Calculated properties

Compound & Space group & Theory & Formation energy from the elements [eV per atom] \\
\hline
TiBe$_4$ & I4/mmm & r2SCAN & -0.10 \\
K2MgO2 & Ibam & r2SCAN & -1.89 \\